DFT results

FeCoAl4O8 in F-43m, #216 | revTPSS (remark: not the ground state; doubtful: it includes the strain energy of another functional's geometry) | formation energy: -2.44 eV per atom
MnNiCu5 in Cm, #8 | HSE06 (remark: not the ground state) | calculated band gap: 0.00 eV